First-principles data

Y/H co-doped HfO₂ (antipolar o-phase, Pbca, 3.12% Y on cation sites, 1.56% H on anion sites), stress-free, one quasi-random Hf31YO63H cell by DFT (PBEsol) (remark: not checked against measurements) => theoretical band gap E_g (counting any defect levels) 4.20 eV
layered hexagonal (held flat) AlN with Be on 16.7% of the cation sites and Ge on 16.7% of the cation sites, stress-free, one quasi-random Al32Be8Ge8N48 cell by DFT-LDA (remark: the same calculation in HSE06 missed its lab check) => theoretical band gap E_g (counting any defect levels) 1.64 eV
polar orthorhombic (Pca21) HfO2 with Al on 12.5% of the cation sites and Mo on 6.25% of the cation sites, stress-free, one quasi-random Hf26Al4Mo2O64 cell by DFT (r2SCAN) (remark: not checked against measurements) => theoretical band gap E_g (counting any defect levels) 2.13 eV
Ga-doped tetragonal (P42/nmc) ZrO₂ with Ga on 12.5% of cation sites and compensating vacancies on 3.12% of O sites, clamped to the polar phase's (001) plane at -2% biaxial strain, in its own lowest orientation, one quasi-random Zr28Ga4O62 cell by HSE06 on r2SCAN+rVV10 geometries (remark: not checked against measurements; the tetragonal cell is distorted, and is tetragonal only on average) => theoretical band gap E_g (counting any defect levels) 5.36 eV
H-WTe₂ monolayer on polar monolayer Ga₂S₃ with the α-In₂Se₃ structure, 1×1 on 1×1 cells, the polar layer strained to fit, the polar layer's dipole towards H-WTe2, which lies on its fourfold side by rev-vdW-DF2 with spin-orbit coupling (remark: not checked against measurements) => theoretical band gap E_g 0.81 eV
sphalerite-type ZnS with Cd occupying 4.17% of the cation sublattice, stress-free, one quasi-random Zn46Cd2S48 cell by HSE06 on r2SCAN+rVV10 geometries (remark: this method missed its lab check) => theoretical band gap E_g (counting any defect levels) 3.35 eV
polar orthorhombic (Pca21) Hf0.75Zr0.25O2 with La on 12.5% of the cation sites and compensating vacancies on 3.12% of the O sites, stress-free, one quasi-random Hf21Zr7La4O62 cell by HSE06 on r2SCAN+rVV10 geometries (remark: not checked against measurements) => theoretical band gap E_g (counting any defect levels) 5.54 eV
NaTaO₃ perovskite, (110) film at +2% biaxial strain, space group Pna21 by DD-PBE0 on r2SCAN+rVV10 geometries (remark: not checked against measurements) => theoretical band gap E_g 4.38 eV
a parallel bilayer of CdI2-type ZnBr2 on HfSe2 in AbC BcA stacking, sites lettered from the bottom, anions in capitals, strained to a common lattice by HSE06 on r2SCAN+rVV10 geometries (remark: not checked against measurements) => theoretical band gap E_g 1.24 eV
Hf₀.₅Zr₀.₅O₂, polar orthorhombic phase (Pca21), clamped to the polar phase's (011) plane at -1% biaxial strain, in its own lowest orientation, one quasi-random Hf16Zr16O64 cell by DFT (PBEsol) (remark: not checked against measurements) => theoretical band gap E_g 4.03 eV
a (111) superlattice of perovskite SrTiO3 and BaZrO3, 1 and 1 cation planes in turn, stress-free, space group I-4 by HSE06 on r2SCAN+rVV10 geometries (remark: not checked against measurements; its symmetry isn't settled) => theoretical band gap E_g 4.05 eV
polar Pca2₁ ZrO₂ with cation-site fractions of 3.12% Mg and 3.12% Mo, stress-free, one quasi-random Zr30MgMoO64 cell by HSE06 on r2SCAN+rVV10 geometries (remark: not checked against measurements) => theoretical band gap E_g (counting any defect levels) 3.08 eV
SrZrO₃ (perovskite, 8 f.u.) with Zr-for-Sr substitution (×1) and Sr vacancy (×1), lowest arrangement found, stress-free, space group Pmm2 by HSE06 on r2SCAN+rVV10 geometries (remark: not checked against measurements) => theoretical band gap E_g 5.25 eV
zinc-blende AlN doped with 18.8% Mg on the cation sublattice and compensated by 6.25% vacancies on the N sublattice, stress-free, one quasi-random Al39Mg9N45 cell by DFT (PBEsol) (remark: the same calculation in HSE06 missed its lab check) => theoretical band gap E_g (counting any defect levels) 1.03 eV
antipolar orthorhombic (Pbca) Hf0.25Zr0.75O2 with Ba on 6.25% of the cation sites and compensating vacancies on 3.12% of the O sites, stress-free, one quasi-random Zr23Hf7Ba2O62 cell by DFT (r2SCAN) (remark: not checked against measurements) => theoretical band gap E_g (counting any defect levels) 4.28 eV
tetragonal (P42/nmc) HfO2 with Mg on 3.12% of the cation sites and Mo on 3.12% of the cation sites, stress-free, one quasi-random Hf30MgMoO64 cell by DFT (r2SCAN) (remark: not checked against measurements) => theoretical band gap E_g (counting any defect levels) 2.52 eV
zinc-blende-type AlN alloyed with Mg and Ge at cation fractions of 16.7% and 16.7%, respectively, stress-free, one quasi-random Al32Mg8Ge8N48 cell by r2SCAN+rVV10 (remark: the same calculation in HSE06 missed its lab check) => theoretical band gap E_g (counting any defect levels) 3.10 eV
polar Pca2₁ HfO₂ with cation-site fractions of 3.12% Mg and 6.25% Ta, stress-free, one quasi-random Hf29Ta2MgO64 cell, uniform polarization reversal with the polar and spacer layers swapping roles by HSE06 on r2SCAN+rVV10 geometries => theoretical band gap E_g (at the transition state) 5.77 eV
SnSSe on ZrSe₂ with the S plane at the interface (S-Sn-Se upward), AbC BcA stacking, sites lettered from the bottom, anions in capitals, strained to a common lattice by HSE06 on r2SCAN+rVV10 geometries (remark: not checked against measurements) => theoretical band gap E_g 0.88 eV
Ruddlesden-Popper Sr4Ti3O10 with 2 La for Sr and 2 Sc for Ti in 2 formula units, lowest arrangement found, stress-free, space group P1 by HSE06 on r2SCAN+rVV10 geometries (remark: not checked against measurements; the Ruddlesden-Popper cell can't hold tilts that may lower it) => theoretical band gap E_g 3.62 eV
polar orthorhombic (Pca21) ZrO2, (011) film at +2% biaxial strain, uniform polarization reversal with oxygen crossing the cation planes, through Pbcm by HSE06 on r2SCAN+rVV10 geometries => theoretical band gap E_g (at the transition state) 5.48 eV
polar orthorhombic (Pca21) HfO2 with Sr on 6.25% of the cation sites and compensating vacancies on 3.12% of the O sites, (001) film at 0% biaxial strain, one quasi-random Hf30Sr2O62 cell, lowest unconstrained path found for polarization reversal in 32 formula units by HSE06 on r2SCAN+rVV10 geometries => theoretical band gap E_g (at the transition state) 5.27 eV
GaN (wurtzite), Fe content 4.17% of cation sites, stress-free, one quasi-random Ga46Fe2N48 cell by HSE06 on r2SCAN+rVV10 geometries (remark: this method missed its lab check) => theoretical band gap E_g (counting any defect levels) 3.12 eV
Y,Ge-codoped m-HfO₂ (P21/c), 12.5% Y and 6.25% Ge per cation site, compensating V_O on 3.12% of O sites, stress-free, one quasi-random Hf26Y4Ge2O62 cell by hybrid DFT (HSE06) (remark: not checked against measurements) => theoretical band gap E_g (counting any defect levels) 5.32 eV
m-phase HfO₂ (P21/c) containing silicon at 6.25% and titanium at 6.25% of all cations, stress-free, one quasi-random Hf28Si2Ti2O64 cell by hybrid DFT (HSE06) (remark: not checked against measurements; the monoclinic phase is strongly distorted; a more distorted form of the stress-free monoclinic phase is lower) => theoretical band gap E_g (counting any defect levels) 4.71 eV
bilayer of ZrSSe (S-Zr-Se from the bottom) on ZrSe₂ in AbC AcB stacking, sites lettered from the bottom, anions in capitals, strained to a common lattice by r2SCAN+rVV10 (remark: not checked against measurements) => theoretical band gap E_g 0.73 eV
antipolar orthorhombic (Pbca) HfO2 with Ca on 3.12% of the cation sites, compensating vacancies on 1.56% of the O sites and uncompensated vacancies on 3.12% of the O sites, stress-free, one quasi-random Hf31CaO61 cell by DFT-LDA (remark: not checked against measurements) => theoretical band gap E_g (counting any defect levels) 1.47 eV
polar orthorhombic (Pca21) HfO2 with Cr on 12.5% of the cation sites and compensating vacancies on 3.12% of the O sites, stress-free, one quasi-random Hf28Cr4O62 cell, lowest unconstrained path found for polarization reversal in 32 formula units by HSE06 on r2SCAN+rVV10 geometries (remark: the saddle is unconfirmed) => theoretical band gap E_g (at the transition state) 3.31 eV
layered hexagonal GaN co-doped with 8.33 cat% Zn and 8.33 cat% Ti, held flat, clamped to the wurtzite phase's (0001) plane at 0% biaxial strain, one quasi-random Ga40Zn4Ti4N48 cell by HSE06 on r2SCAN+rVV10 geometries (remark: this method missed its lab check) => theoretical band gap E_g (counting any defect levels) 2.94 eV
SnSSe on HfSe₂ with the S plane at the interface (S-Sn-Se upward), AbC BcA stacking, sites lettered from the bottom, anions in capitals, strained to a common lattice by HSE06 on r2SCAN+rVV10 geometries (remark: not checked against measurements) => theoretical band gap E_g 0.91 eV
rock salt GaN with Ca on 12.5% of the cation sites and Ge on 12.5% of the cation sites, stress-free, one quasi-random Ga36Ca6Ge6N48 cell by HSE06 on r2SCAN+rVV10 geometries (remark: this method missed its lab check) => theoretical band gap E_g (counting any defect levels) 2.23 eV
aluminum-doped Hf₀.₂₅Zr₀.₇₅O₂ in the polar Pca2_1 phase, Al on 6.25% of cation sites with compensating V_O on 1.56% of O sites, stress-free, one quasi-random Zr23Hf7Al2O63 cell, uniform polarization reversal with the polar and spacer layers swapping roles by HSE06 on r2SCAN+rVV10 geometries => theoretical band gap E_g (at the transition state) 5.21 eV